## BaLa2CaS5 [I4/mcm]
r2SCAN results
ΔEf: -2.35 eV atom⁻¹